DFT results

formula; system; theory; remark; q_Bader of the reacting Ru atom at the transition state [e]; q_Bader of the reacting Hf atom at the transition state [e]; q_Bader of the reacting C atom at the transition state [e]
clean ruthenium (0001) surface; "reaction Hf(MeCp)2Me(OMe) → Hf(MeCp)2(OMe)* + Me* (Hf(MeCp)2Me(OMe) = methoxo(methyl)bis(methylcyclopentadienyl)hafnium) at a full inhibitor layer of ethanol (bound by EtOH → C2H5O* + ½ H2; 5.7 per nm²), surface cell area 1.57 nm²"; r2SCAN+rVV10; "an unconfirmed saddle; the inhibitors move aside, over an unknown barrier"; 0.17; 2.20; -0.36